Simulation summary

- a-InGaZnO$_4$ (low density, 5.24 g/cc), Zn atom (neighbours O at 1.93, 1.94 and 1.99 Å; H at 1.72 Å; nearest metal Zn at 2.88 Å; 1.72 Å from the defect) at an O vacancy holding two H (charge 0; as two H on metals; the missing O was bonded to 2 In and 2 Zn; nearest metals Zn at 2.1 Å, In at 2.2 Å, Zn at 2.6 Å, In at 3.2 Å and Ga at 3.4 Å): HSE06 on r2SCAN geometries (remark: such values missed their lab check; a learned potential made the glass; includes a lasting rearrangement of the glass) quadrupole coupling C_Q of ⁶⁷Zn 16.5 MHz, field-gradient asymmetry η 0.85